Simulation summary

tetragonal LaIrSi$_3$ [#107] by AM05 → near-Fermi-level density of states (DOS, window half-width ≈ 0.2 eV) 0.322 states/eV per atom